According to r2SCAN meta-GGA, a free-standing 2.12 nm thick (001) film of Os2Al3 (I4/mmm) (15 atomic layers, both faces Al-terminated and cut 1.26 Å above the next Os layer, 300 K, current along [010], by projection on atomic spheres) has a layer-resolved ballistic conductance fraction (layer 1 from the top, Al plane) of 1.0 %, a layer-resolved ballistic conductance fraction (layer 2 from the top, Os plane) of 15.7 %, a layer-resolved ballistic conductance fraction (layer 3 from the top, Al plane) of 0.5 %, a layer-resolved ballistic conductance fraction (layer 4 from the top, Os plane) of 12.6 %, a layer-resolved ballistic conductance fraction (layer 5 from the top, Al plane) of 1.5 % and a layer-resolved ballistic conductance fraction (layer 6 from the top, Al plane) of 1.0 %.